{"formula": "RuPt", "sg": "I4₁/amd, #141", "xc": "r2SCAN+SOC", "V/N [Å^3/atom]": 14.3}
{"formula": "ZnY₄Se₇", "sg": "Cm, #8", "xc": "LDA", "V/N [Å^3/atom]": 23.2}
{"formula": "H₂Ba₂SOI₂", "sg": "Cm, #8", "xc": "rVV10", "average electron effective mass [m0]": 0.80}
{"formula": "In₂GeS", "sg": "R3̄m, #166", "xc": "PET-MAD-S 1.6 (machine-learned potential)", "elastic stiffness coefficient c44 [GPa]": 23.26, "Hill-averaged Poisson ratio": 0.342, "longitudinal acoustic velocity (polycrystalline average) [km/s]": 3.787, "aggregate shear-wave velocity VS [km/s]": 1.857, "elastic Debye temperature θD [K]": 220.0}
{"formula": "Ti3NbMoGe3", "sg": "P4mm", "xc": "rMS-RPBEl", "remark": "doubtful: it includes the strain energy of another functional's geometry", "E_form [eV atom⁻¹]": -0.29}
{"formula": "Ga₂SiS", "sg": "I4̄2d, #122", "xc": "GGA-PBEsol", "remark": "doubtful", "harmonic mean of the directional hole effective masses [m0]": 0.240}
{"formula": "Ga₂Al₂As₃Bi", "sg": "Cmm2, #35", "xc": "HLE17", "harmonic mean of the directional hole effective masses [m0]": 0.081}
{"formula": "Ba₂CaF₆", "sg": "Immm, #71", "xc": "r²SCAN", "total (electronic + ionic) dielectric constant": 8.9}
{"formula": "Sc3Ru2In3", "sg": "P-62m", "xc": "r²SCAN", "E_form [eV atom⁻¹]": -0.49}
{"formula": "MgAgCu₂", "sg": "P4/mmm, #123", "xc": "HISS", "calculated VBM–CBM gap [eV]": 0.00}
{"formula": "In₂Al₂AsN₃", "sg": "P3m1, #156", "xc": "LDA", "density of states within about 0.2 eV of the Fermi energy [states/eV per atom]": 0.183}
{"formula": "TaAuAl", "sg": "I4mm", "xc": "r2SCAN-L", "density of states within about 0.2 eV of the Fermi energy [states/eV per atom]": 0.556, "avg. Fermi velocity vF [10⁵ m/s]": 3.913}
{"formula": "La₂Ge₂Se", "sg": "R3̄m, #166", "xc": "PET-OMAD-S (machine-learned potential)", "minimum optical phonon frequency ω_min at the Γ point (imaginary modes negative) [cm⁻¹]": 80.69}
{"formula": "La2CoNiSe6", "sg": "R-3", "xc": "r2SCAN+rVV10", "density of states within about 0.2 eV of the Fermi energy [states/eV per atom]": 0.541}
{"formula": "Bi₂TeO₆", "sg": "Ccce, #68", "case": "cell parameters taken from Bi₂SeO₆", "xc": "GW (G0W0 from HSE06)", "calculated VBM–CBM gap [eV]": 3.04}
{"formula": "Al₅PAsSb₃", "sg": "Imm2, #44", "xc": "N12", "harmonic mean of the directional hole effective masses [m0]": 0.216}